Simulation summary

Q: What does r2SCAN+rVV10 give for Sc3SeTe3 [I4132]?
A: The avg. Bader charge (Sc) is 1.65 e, the avg. Bader charge (Te) is -1.15 e and the avg. Bader charge (Se) is -1.50 e.

Task: estimate the DFT-r2SCAN result for CuIr9Nb2 [P4/mmm].
Answer: resistivity × MFP, worst axis 19.2 ×10⁻¹⁶ Ω m²

Task: estimate the DFT-r2SCAN result for Pd5Si2Sr [Immm].
Answer: optical reflectivity R at 450 nm 52 %, optical reflectivity R at 550 nm 56 %, optical reflectivity R at 633 nm 57 % and optical reflectivity R at 650 nm 57 %

Q: What does r2SCAN+rVV10 give for CdRb2S4Zn2 [C2/m]?
A: The E_f is -1.11 eV atom⁻¹.

Q: What does DFT-r2SCAN give for InO6ReSr2 [P21/c]?
A: The electron DOS effective mass is 1.8 m0, the N_C (300 K) is 5.8e+19 cm⁻³, the splitting between the lowest CB and the next like-spin CB is 0.13 eV, the separation between E_c↑ and E_c↓ is 0.80 eV, the valence-band hole effective mass is 3.0 m0 and the DOS effective mass m*_DOS (holes) is 2.6 m0.

Q: What does r2SCAN+U+rVV10 shifted to the HSE06 gap give for Cl6MgTlV [C2/c]?
A: The calculated absorption onset energy minus bandgap is 0.24 eV, the absorption threshold for vertical transitions at α = 10 μm⁻¹ is 4.55 eV, the absorption coefficient at 589 nm from direct transitions is 0.00 per μm and the photovoltaic efficiency limit of a 0.5 μm film from direct optical transitions is 5.2 %.

Task: estimate the r2SCAN+rVV10 result for BF6In3 [Cmcm].
Answer: electron band mass 0.77 m0

Task: estimate the DFT-r2SCAN result for GeMg2Pt9 [P4/mmm].
Answer: interband imaginary permittivity ε″ at 0.5 eV 46, interband imaginary permittivity ε″ at 0.75 eV 39, interband imaginary permittivity ε″ at 1 eV 32, interband imaginary permittivity ε″ at 1.25 eV 27, interband imaginary permittivity ε″ at 1.5 eV 31 and interband imaginary permittivity ε″ at 2 eV 36

Q: What does DFT-r2SCAN give for GePtY [Pnma]?
A: The NN Pt–Ge separation is 2.54 Å and the NN Y–Pt separation is 3.01 Å.

Task: estimate the r2SCAN+U result for NiVAsO6 [P-31c].
Answer: electron band mass 1.20 m0

Task: estimate the r2SCAN+rVV10 result for AsSTe2Y4 [P2/m].
Answer: atomic volume 25.7 Å³/atom

Q: What does DFT-r2SCAN give for Co4Ge4Y3 [I-43m]?
A: The highest Ge NQR frequency is 8.49 MHz.

Q: What does DFT-r2SCAN give for Nb3PdS6 [P6322]?
A: The Fermi-level density of states is 0.71 per eV per atom.

Task: estimate the r2SCAN+rVV10 result for KAuS3 [C2/c].
Answer: distance to the convex hull 52 meV per atom, cohesive energy 3.30 eV atom⁻¹, D_calc 4.30 g cm⁻³ and spin-orbit-corrected formation energy per atom -0.499 eV atom⁻¹

Task: estimate the DFT-r2SCAN result for Ti2V4Fe3C3 [C2/c].
Answer: magnetic moment 0.44 μB per atom

Q: What does DFT-r2SCAN give for Ga9PdSc2 [P4/mmm]?
A: The per-atom electron population of the occupied Sc(3d) states is 2.1, the barycentre of the filled part of the Sc 3d band referenced to the Fermi energy is -2.32 eV, the per-atom electron population of the occupied Pd(4d) states is 9.3, the barycentre of the filled part of the Pd 4d band referenced to the Fermi energy is -3.71 eV, the per-atom electron population of the occupied Ga(4s) states is 1.1 and the barycentre of the filled part of the Ga 4s band referenced to the Fermi energy is -6.46 eV.

Q: What does r2SCAN+rVV10 shifted to the HSE06 gap give for BaAgBSe3 [C2/m]?
A: The refractive index at 589 nm at 6° to the c axis is 2.48, the refractive index nearly perpendicular to (100) at a wavelength of 589 nm is 2.79 and the RI at 589 nm (along b) is 3.01.

Q: What does DFT-r2SCAN give for NiPr [Cmcm]?
A: The avg. Bader charge (Pr) is 1.18 e and the avg. Bader charge (Ni) is -1.18 e.

Q: What does DFT-r2SCAN give for Ag4LaSr3 [P4/mmm]?
A: The bulk modulus B is 35 GPa.

Task: estimate the DFT-r2SCAN result for InOY3 [Pm-3m].
Answer: bulk modulus B 87 GPa

Task: estimate the DFT-r2SCAN result for Au4Ga3SiSr2 [P-4m2] (remark: metallic, and in good metals electrons carry most of the heat).
Answer: ratio of bulk modulus to shear modulus 2.84, speed of longitudinal sound waves 3.53 km s⁻¹, v_t 1.73 km s⁻¹, average speed of sound 1.94 km s⁻¹, T_Debye 209 K and amorphous limit of the lattice thermal conductivity 0.51 W/mK

Q: What does DFT-r2SCAN give for C6Mn23 [Fm-3m]?
A: The bulk modulus B is 156 GPa.

Task: estimate the DFT-r2SCAN result for CoFePt [I4mm] (remark: metallic, and in good metals electrons carry most of the heat).
Answer: ratio of bulk modulus to shear modulus 2.68, speed of longitudinal sound waves 4.89 km s⁻¹, v_t 2.44 km s⁻¹, average speed of sound 2.74 km s⁻¹, T_Debye 347 K and amorphous limit of the lattice thermal conductivity 0.99 W/mK

Task: estimate the DFT-r2SCAN result for PdRuZr4 [Cmmm].
Answer: E_f -0.45 eV atom⁻¹

Q: What does r2SCAN+rVV10 give for GeSbSe [C2/m]?
A: The bulk modulus B is 25 GPa.

Q: What does DFT-r2SCAN give for CuMg2O8P2 [P-1]?
A: The calculated energy gap is 1.88 eV.

Q: What does r2SCAN+rVV10 give for C14H8I2 [C2/c]?
A: The per-atom electron population of the occupied C(2p) states is 3.1, the per-atom electron population of the occupied H(1s) states is 0.7, the occupied H 1s band center relative to the valence band maximum is -5.99 eV, the per-atom electron population of the occupied I(5p) states is 5.0 and the occupied I 5p band center relative to the valence band maximum is -2.07 eV.

Task: estimate the DFT-r2SCAN result for Al2CuIr2MgTi2 [P-4m2].
Answer: average interband ε₂ between 800 and 2500 nm 7.1

Task: estimate the r2SCAN+rVV10 result for Ba2OI2 [Ibam].
Answer: electron band mass 0.53 m0

Task: estimate the DFT-r2SCAN result for ZrTi2N4 [Cmcm].
Answer: small-sphere absorption in water over the 400–700 nm range 5.1 μm²/μm³ and small-sphere absorption in water over the 700–1350 nm range 3.1 μm²/μm³

Task: estimate the DFT-HSE06 result for C11H18Cl2N4OZn [P-1].
Answer: calculated direct band gap 5.56 eV and calculated band gap in the presence of spin-orbit coupling 5.56 eV

Task: estimate the DFT-r2SCAN result for Ag4PoSe [Amm2].
Answer: V_zz(Ag) 4.45 ×10²¹ V/m², asymmetry parameter of the electric field gradient at Ag 0.08, V_zz(Po) 23.6 ×10²¹ V/m², asymmetry parameter of the electric field gradient at Po 0.55, V_zz(Se) 9.26 ×10²¹ V/m² and asymmetry parameter of the electric field gradient at Se 0.76